| Formula | Space group | Method | Hole-band spin splitting [meV] | Valence-band spin-splitting coefficient α [eV Å] | Spin-orbit-induced spin splitting in the conduction band [meV] | Conduction-band spin-splitting constant α [eV Å] |
|---|---|---|---|---|---|---|
| ordered Sn₀.₅Si₀.₅F₃ | C2/c, No. 15 | r2SCAN with spin–orbit coupling | 0.00 | 0.00 | 0.00 | 0.00 |
| CH₇N₅O₃ | P1̄, No. 2 | r2SCAN with spin–orbit coupling | 0.00 | 0.00 | 0.00 | 0.00 |